Computed values

| crystal | space group | functional | remark | result |
|---|---|---|---|---|
| Th3PaC4 | Fmm2, #42 | DFT-r2SCAN | - | mass per unit volume 10.86 g/cm3; formation energy ΔEcp relative to the most competing phases 17 meV atom⁻¹; cohesion energy 7.28 eV per atom; density of states at the Fermi energy 0.45 per eV per atom |
| orthorhombic lanthanum titanium trioxide | - | DFT-r2SCAN | - | luminous transmittance in daylight (10 nm film) 77 %; plasmonic quality factor −ε1/ε2 at 633 nm 0.00; spectral reflectance at 633 nm 15 %; 633 nm reflectivity contrast between light polarizations 4 points; imaginary part of the interband dielectric function averaged over 800–2500 nm 11.6; volume-normalized absorption cross-section of a small spherical particle in water, averaged over λ = 700–1350 nm 13.7 μm² per μm³ |
| Sr2Pr3As4Br | P6_3/mmc, #194 | DFT-HSE06 | 4f levels left out | computed direct band gap 0.90 eV |
| CaAlC | R-3m, #166 | DFT-r2SCAN | - | mass per unit volume 2.60 g/cm3; cohesion energy 4.66 eV per atom; density of states at the Fermi energy 0.248 per eV per atom |
| Ca2CrRe2O12 | C2/c | DFT-r2SCAN | - | optical dielectric constant calculated with r2SCAN 3.35 |
| Si3O6I | R-3m, #166 | r²SCAN+rVV10 | - | formation energy -2.7 eV per atom |
| Li19Cu2Zn3Si8 | P-4, #81 | DFT-r2SCAN | - | smallest eigenvalue of the plasma frequency tensor 4.52 eV; intermediate-to-maximum principal plasma frequency ratio 0.98; solar-weighted absorptance of a planar surface 42 %; luminous transmittance in daylight (10 nm film) 79 %; plasmonic quality factor −ε1/ε2 at 633 nm 0.00; spectral reflectance at 633 nm 5 % |
| OsAsSe | P21/c | r²SCAN+rVV10 | - | bulk modulus K 163 GPa |
| Fe3Ni | R-3m, #166 | DFT-r2SCAN | - | mass per unit volume 8.18 g/cm3; formation energy ΔEcp relative to the most competing phases 20 meV atom⁻¹; cohesion energy 4.70 eV per atom; density of states at the Fermi energy 0.53 per eV per atom |
| Mg6NbO8 | Pmma | DFT-r2SCAN | - | volume per atom 10 Å³ per atom |
| V5Mn7Fe4 | P-43m, #215 | DFT-r2SCAN | - | elastic shear modulus 65 GPa; Young's modulus (Y) 151 GPa |
| CaSi2Se2 | P-3m1 | r²SCAN with independent particles and HSE06's gap, at long wavelengths | - | Δn(ω→0) in the IPA 0.080; static refractive index in the independent-particle approximation 2.70 |